Calculated properties

compound & case & method & remark & result \\
\hline
the aqueous equilibrium [Cr(HO2)(H2O)5]²⁺ ⇌ [Cr(HO2)(OH)(H2O)4]⁺ + H⁺ & ligand, in any protonation state: peroxide & ωB97M-V/SMD//B3LYP-D4 with no outer waters and a literature proton hydration energy & this method missed its lab check; the method's mean absolute error on like measurements is 4.1 log units & dissociation constant (pKa, 25 °C) -0.6; ΔG°_rxn(25 °C) -3.4 kJ/mol \\
aqueous equilibrium [Al(C2H7O7P2)(H2O)4]²⁺ + H2O ⇌ [Al(C2H6O7P2)(H2O)5]⁺ + H⁺ & ligand, in any protonation state: 1-hydroxyethane-1,1-diphosphonate & LC-ωPBE-D3(BJ)/SMD//B3LYP-D4 with no outer waters and a literature proton hydration energy & the same calculation in ωB97M-V/SMD missed its lab check; the method's mean absolute error on like measurements is 4.1 log units & dissociation constant (pKa, 25 °C) -1.6 \\
aqueous equilibrium [WO2F(OH)2(H2O)]⁻ ⇌ [WO3F(OH)]²⁻ + H2O + H⁺ & - & ωB97M-V/C-PCM//B3LYP-D4 with no outer waters and a literature proton hydration energy & the same calculation in ωB97M-V/SMD missed its lab check & dissociation constant (pKa, 25 °C) 13.4 \\
the aqueous equilibrium C3H8NO2⁺ ⇌ C3H7NO2 + H⁺ & ligand, in any protonation state: L-alaninate & r2SCAN-D4/SMD//B3LYP-D4 with 12 explicit outer waters & the method's mean absolute error on like measurements is 2.0 log units & dissociation constant (pKa, 25 °C) 0.3 \\
reaction of [Zn(C$_{3}$H$_{2}$O$_{4}$)(H$_{2}$O)$_{4}$] with H$_{2}$O in water to give [Zn(C$_{3}$H$_{2}$O$_{4}$)(OH)(H$_{2}$O)$_{4}$]⁻ and H⁺ & ligand, in any protonation state: malonate & ωB97M-V/SMD//B3LYP-D4 with 12 explicit outer waters & this method missed its lab check; the method's mean absolute error on like measurements is 1.6 log units & dissociation constant (pKa, 25 °C) 11.6; ΔG°_rxn(25 °C) 66.4 kJ/mol \\
aqueous-phase deprotonation step [NbOCl$_{2}$(OH)(H$_{2}$O)$_{2}$] → [NbOCl$_{2}$(OH)$_{2}$(H$_{2}$O)]⁻ + H⁺ & - & ωB97M-V/SMD//B3LYP-D4 with 12 explicit outer waters & this method missed its lab check; the method's mean absolute error on like measurements is 1.6 log units & dissociation constant (pKa, 25 °C) 2.1; ΔG°_rxn(25 °C) 12.2 kJ/mol \\
the aqueous equilibrium CH6N⁺ ⇌ CH5N + H⁺ & ligand, in any protonation state: methylamine & ωB97M-V/SMD//B3LYP-D4 with 12 explicit outer waters plus a DLPNO-CCSD(T) correction found without them & the method's mean absolute error on like measurements is 1.0 log units & dissociation constant (pKa, 25 °C) 10.5 \\
the aqueous equilibrium [CdF2(H2O)4] ⇌ [CdF2(OH)(H2O)3]⁻ + H⁺ & - & ωB97M-V/SMD//B3LYP-D4 with 12 explicit outer waters & this method missed its lab check; the method's mean absolute error on like measurements is 1.6 log units & dissociation constant (pKa, 25 °C) 7.6; ΔG°_rxn(25 °C) 43.4 kJ/mol \\